DFT-r2SCAN run on moganite (silicon dioxide) finished: E_form = -3.01 eV/atom; vs experimental value: SiO2 (crII): formation enthalpy -910.7 kJ/mol (298.15 K)